conversion of [NbO(OH)3(H2O)2] to [NbO(C2H3O2)(OH)2(H2O)2] in water with uptake of C2H4O2 and release of H2O, ligand, in any protonation state: acetate
functional: ωB97M-V/SMD//B3LYP-D4 with 12 explicit outer waters
remark: not checked against measurements, and ωB97M-V/SMD's mean absolute error on binding constants is 2.5 log units
log K at 25 °C: 3.0
standard Gibbs free energy of reaction at 25 °C: -17.2 kJ/mol

second transition state for Si–O bond breaking in aqueous SiO2 etching by H2O with the aid of NH3 (cluster model Si(OSiH3)3-OH), 3 further explicit waters, etchant at 1 mol/L, associative path; at this point: H transfer
functional: ωB97M-V/SMD//B3LYP-D4
Wiberg bond index of the Si–O bond to the leaving group: 0.67
charge of the central Si in Knizia's intrinsic atomic orbital scheme: 1.86 e
IAO atomic charge on the departing O atom: -0.87 e

bilayer of BiTeBr (Te-Bi-Br from the bottom) sliding from AbC AcB to AbC BaC stacking, anion positions in capital letters, lowest atomic plane first
functional: optB86b-vdW
remark: not checked against measurements
cell parameter a (kept at the isolated-layer value): 4.265 angstrom
shift in the vacuum electrostatic potential step, Δ(V_above − V_below): -16.3 mV
switchable vertical polarization in 2D (half the absolute difference in areal dipole density between the two states): 0.072 pC/m

2H-WSe2, O at the Se position complexed with a missing W atom (O(Se)–v(W)), 2H polytype, at the measured lattice, charge -3, Cs symmetry, local vibrational mode: the 2nd highest of 4, an asymmetric W-O-W stretch
functional: r²SCAN
fraction of the mode's kinetic energy localized on the defect's O atom: 0.96
angle between the c axis and the displacement of the defect O atom: 89 °

adsorbate-free Mo(110), surface Mo atom (bonded to 10 Mo, and to 2 C of the adsorbate; 0.1 Å above the adsorbate-free surface's top heavy atom) beside intact adsorbed dicobalt hexacarbonyl tert-butylacetylene, coverage 0.65 × 10¹⁴ cm⁻²
functional: RPBE ΔSCF on r2SCAN+rVV10 geometries
remark: its lab check passed, but had no case like this; partly dissociated, with a bond stretched by over 18%
Mo 3d5/2 binding energy (referenced to the Fermi level, calibrated to one measured line): 227.71 eV
Mo 3d5/2 relative binding energy (substrate line set to zero): -0.18 eV

cleavage of AlClI3* into AlI3* and Cl* on the Al/Cu-terminated (101) surface of θ-phase CuAl2
functional: optB88-vdW//rev-vdW-DF2
remark: the same calculation in rev-vdW-DF2 missed its lab check; the path may rise further; only an estimate, as no saddle converged; further bonds break past the saddle
transition-state energy relative to the adsorbed reactant: 0.29 eV

antipolar orthorhombic (Pbca) HfO2 with Ba on 6.25% of the cation sites and Mo on 6.25% of the cation sites, stress-free, one quasi-random Hf28Ba2Mo2O64 cell
functional: r²SCAN
remark: not checked against measurements
energy relative to the polar orthorhombic Pca2_1 phase: -1.7 meV per formula unit

normal spinel MgAl2O4, Ca at the Mg position (Ca(Mg))
functional: DD-RSH-CAM
free-to-bound emission linewidth at room temperature (electron capture in charge state +1): 0.87 eV

β-Si3N4 (0001) surface without adsorbates, C atom (in C5H5Mg; bonded to H and 2 C, and to Si of the surface; one of 2 alike) of reacted MgCp2 (split into C5H5Mg (on N and Si) and C5H5 (on Si)), coverage 0.67 × 10¹⁴ cm⁻²
functional: PBEsol ΔSCF on r2SCAN+rVV10 geometries
remark: not checked against measurements; the surface is metastable, as it has a lower form; other products may be lower
ΔBE(C 1s) vs. C bonded to H, 2 C and Mg in MgCp2(g): 0.17 eV

cubic SrTiO3 [Pm-3m], Rh on Sr's site, with the pure elements as reservoirs
functional: rev-vdW-DF2 with HSE06 band edges
remark: not checked against measurements
midgap formation energy: 7.06 eV
stable charge state q at midgap E_F: 1 e

reaction in water of the HF2⁻ anion with the silicon nitride model compound Si(NH2)2F-NHSiH3 to break the Si–N bond, associative pathway, 6 additional explicit waters, etchant concentration 1 mol/L
functional: LC-ωPBE-D3(BJ)/SMD//B3LYP-D4
remark: this method missed its lab check; the change with temperature is unreliable; probably overstates the barrier, as another protonated group would leave first; another path, with a much lower barrier, may be taken instead; ωB97M-V's Si-N barriers are far below those from measured etch rates
log10 k (Eyring, per bond, k in s⁻¹, 80 °C, 1 M etchant): 4.5

O-site F in amorphous Ga-Zn mixed oxide ([Ga]:[Zn] = 1:1), oxygen site, original nearest neighbors: Ga 1.79 Å, Zn 1.90 Å, Zn 1.95 Å
functional: HISS
remark: a learned potential made the glass; not checked against measurements; one site in one model
Fermi level, counted upwards from the conduction band minimum, at which the ion takes two electrons and parts into a neutral O vacancy and a distant ion (charge +1): -0.44 eV

1T-PtSe2-monolayer-supported Zn2 cluster, unreacted with the surface
functional: GGA-PBEsol
remark: the same calculation in r2SCAN+rVV10 missed its lab check
energy of the non-flat (heaped or upright) geometry referenced to the flat-lying geometry: 0.31 eV

gas-phase proton-transfer reaction WO2ClI + HI → WO2I2 + HCl
functional: transition-state theory with Eckart tunneling on CCSD(T)//ωB97X-D3(BJ)
remark: the same calculation in ωB97M-V missed its lab check on rates; its basis overbinds saddles with such heavy atoms, so the barrier is probably too low
decadic logarithm of the reaction rate constant in cm³ per molecule per second at 100 °C in the high-pressure limit: -21.9
decadic logarithm of the reaction rate constant in cm³ per molecule per second at 200 °C in the high-pressure limit: -20.2
decadic logarithm of the reaction rate constant in cm³ per molecule per second at 300 °C in the high-pressure limit: -19.0
decadic logarithm of the reaction rate constant in cm³ per molecule per second at 400 °C in the high-pressure limit: -18.2

aluminum nitride (AlN), Hf at the Al position complexed with a missing N atom (Hf(Al)–v(N)), charge 0, spin 1, about Cs symmetry, nucleus: Al with 4 N at 1.89 to 1.93 Å, 4.82 Å from the atom with the most spin
functional: PBEsol on HSE06 geometries
remark: the isotropic part lacks core polarization
²⁷Al Fermi contact coupling A_iso: 6.26 MHz
²⁷Al anisotropic hyperfine constant b (A∥ = a + 2b): 0.56 MHz

the reaction CH3CCHC(CH3)O* → CH3C(O)CHCCH2* + H* on Al/Ru-terminated RuAl(110)
functional: optB88-vdW//rev-vdW-DF2
remark: the same calculation in rev-vdW-DF2 missed its lab check
transition-state energy relative to the adsorbed reactant: 0.36 eV